Simulation summary

Task: estimate the DFT (LDA) result for SnSi2O6 (space group C222, #21) (33% unlike-species pairs, P2 ordering) (remark: doubtful: it includes the strain energy of another functional's geometry).
Answer: configurational energy relative to the ordered C222 structure containing 67% unlike pairs 4.052 meV/atom